| Formula | Space group | Method | Electron effective mass m* [m₀] |
|---|---|---|---|
| Mg3PCl3 | Pm-3m | DFT (PBE) | 0.35 |